Calculated properties

Compound	Space group	Case	Theory	Remark	Result
m-zirconium(IV) oxide	-	complex of a vacant Zr site and Nb replacing Zr, charge -3, atom: O with 1 Nb at 1.86 Å and 1 Zr at 2.03 Å, 1.9 Å from the defect	r2SCAN ΔSCF	such values missed their lab check	core-level O 1s binding-energy shift (relative to the same site in the perfect crystal) -0.62 eV; core-level O 1s binding-energy shift (relative to the mean over O's sites in the perfect crystal) -0.85 eV; initial-state part of the O 1s shift (relative to the same site in the perfect crystal) -0.36 eV; final-state (screening) part of the O 1s shift (relative to the same site in the perfect crystal) -0.26 eV
layered hexagonal (held flat) Zn0.67Mg0.33O with Se on 8.33% of the anion sites	-	stress-free, one quasi-random Zn32Mg16O44Se4 cell	HSE06 on r2SCAN+rVV10 geometries	this method missed its lab check	computed band gap (counting any defect levels) 2.7 eV
reaction IrCl3(g) + SiH3N(CH3)2(g) → Ir(N(CH3)2)Cl2(g) + SiH3Cl(g) (ligand exchange)	-	-	CCSD(T)//ωB97X-D3(BJ)	not checked against measurements; strong spin-orbit coupling is left out	reaction enthalpy at 298 K -132.8 kJ/mol
sphalerite (zinc monosulfide)	-	H interstitial, net spin moment: 1 μB for charge 0, 0 μB for charge -1	HISS	one charge is never the lowest (negative U); such values missed their lab check	relaxation energy (charge 0, from the geometry of charge -1) 1.09 eV; Huang Rhys factor (charge 0, from the geometry of charge -1) 61; effective phonon energy (charge 0, along the 0/-1 configuration coordinate) 17 meV; relaxation energy (charge -1, from the geometry of charge 0) 1.08 eV; Huang Rhys factor (charge -1, from the geometry of charge 0) 52; effective phonon energy (charge -1, along the 0/-1 configuration coordinate) 20 meV
a-In2O3	-	In atom (bonded to 6 O; 3.51 Å from the defect) at an O vacancy (charge +2; the missing O was bonded to 4 In; nearest metals In at 2.1 Å, In at 2.3 Å, In at 2.6 Å, In at 2.7 Å and In at 3.3 Å)	HSE06 on r2SCAN geometries	such values missed their lab check, which had only other elements; a learned potential made the glass	quadrupole coupling C_Q of ¹¹⁵In 151 MHz
reactant complex of the gas-phase protolysis Hf(N(CH3)2)3Cp + CH3OH → Hf(N(CH3)2)2(CH3O)Cp + HN(CH3)2	-	singlet spin state	ωB97X-D3(BJ)	-	H-N distance (bond that the reaction forms) 1.90 Å; H-N Mayer bond order (bond that the reaction forms) 0.06
monoclinic hafnium(IV) oxide	-	complex of the Li interstitial and In replacing Hf, charge +1, spin 1/2, about C1 symmetry, nucleus: O with 3 Hf at 2.13 to 2.16 Å and 1 O at 2.33 Å, with the most spin	hybrid DFT (HSE06)	-	net p spin on the atom (in its PAW sphere) 0.410 electrons
beta-gallium sesquioxide	C2/m	complex of Zn replacing Ga and F replacing O, lowest formation energy configuration for each q	hybrid DFT (HSE06)	the supercell may bias an open shell's anisotropy; not checked against measurements	slope of the formation energy with tensile biaxial strain in the (001) plane (charge +1, Fermi level at the valence band top) -125 meV/%; slope of the formation energy with tensile strain under uniaxial stress along [100] (charge +1, Fermi level at the valence band top) -44 meV/%
single Si adatom on the Pd(100) surface	-	-	transition-state theory on r2SCAN+rVV10 with PBEsol's prefactor	this method missed its lab check on barriers; the slab's magnetism may be an artefact; the prefactor is assumed, and may be tenfold off	rate per path of exchange with a surface atom (25 °C) 2700 s⁻¹; rate per path of exchange with a surface atom (100 °C) 220000 s⁻¹; rate per path of exchange with a surface atom (250 °C) 3.3e+07 s⁻¹; rate per path of exchange with a surface atom (400 °C) 5.3e+08 s⁻¹
hafnium(III) nitride	Fm-3m	He_i migration, at the top of the highest barrier on the 3D diffusion pathway, 2 Hf and 2 N neighboring He	DFT (r2SCAN)	rough, from a coarse k-mesh	relaxation volume 7.5 Å³
Mo(N(CH3)2)4 adsorbed on Mo(321) precovered with 10.8 NH per nm²	-	1.67 nm² cell	rev-vdW-DF2	this method missed its lab check on clean surfaces; an adsorbed state may be short-lived; it binds differently on the clean surface	change in adsorption energy from the clean surface (positive if weaker) 3.65 eV
Ru(cyclo-CCHCHCHCHCH)* → Ru* + cyclo-CCHCHCHCHCH* on Ru(0001)	-	-	harmonic transition-state theory on RPBE//rev-vdW-DF2	an adsorbate's ring lies on the surface, and has nearly left its metal	log10 of the forward rate constant in s⁻¹ (200 °C) 9.0; log10 of the forward rate constant in s⁻¹ (300 °C) 9.7; log10 of the forward rate constant in s⁻¹ (400 °C) 10.2